First-principles data

Crystal & Symmetry & System & Functional & Remark & Work function [eV] \\
\hline
NbW4S5Se5 & - & selenium-site bromine (Br_Se) (site 1 of 5) in a sheet, substituted fraction x = 1/10 & r²SCAN & doubtful & 5.4 \\
(10-11) Fe3AlGe surface & R-3m, No. 166 & d_slab = 8.4 Å & HSE & doubtful & 4.3 \\
(101) PdTl2 surface & I4/mcm, No. 140 & d_slab = 4.4 Å & GGA-PBEsol & - & 4.1 \\
La2Cu2O5 & Pbam & (010) surface, 15.6 Å film & GGA-PBEsol & - & 4.2 \\
Ba2YS3 & - & (10-10)-oriented slab, ~14 Å thick, indexed on the ordered crystal's axes, outermost Ba replaced by Pb & GGA-PBEsol & - & 3.9 \\
(110) Cr5Al surface & P4/mmm, No. 123 & d_slab = 8.1 Å & GGA-PBEsol & doubtful & 4.9 \\
Sc2N & - & (001)-oriented slab, t ≈ 7 Å, outermost Sc atoms replaced with Ti & GGA-PBEsol & - & 3.2 \\
NiBi4 & P4/nbm & (101) surface, 9.0 Å film & v2-sregTM & - & 4.0 \\
(100) AgCuAl surface & I4mm, No. 107 & d_slab = 6.3 Å & LDA & - & 4.3 \\
(100) La5Ir2Zn5 surface & C2/m, No. 12 & d_slab = 11.5 Å & r²SCAN & - & 2.6 \\
(110) Ta2WMn surface & P4/mmm, No. 123 & d_slab = 8.8 Å & GGA-PBEsol & - & 4.8 \\
(001) Sc2TaNbGe2 surface & P-4m2, No. 115 & d_slab = 22.1 Å & r²SCAN & - & 2.6 \\
SiTe2 & - & silicon-site aluminum (Al_Si) in a sheet, substituted fraction x = 1/8 & HSE & - & 5.6 \\
Rh3Sn & P63/mmc & (10-10) surface, 14.5 Å film & r2SCAN+SOC & - & 4.7 \\
(100) CaPd2GeSi surface & I4mm, No. 107 & d_slab = 8.4 Å & r2SCAN+SOC & - & 4.1 \\
(001) V2Ni3 surface & Cmcm, No. 63 & d_slab = 8.2 Å & r2SCAN+rVV10 & - & 4.8 \\